DFT results

Rb2CdF2Br2 (I4/mmm, tetragonal) was studied in DFT-PBEsol, where its compression modulus equals 23 GPa.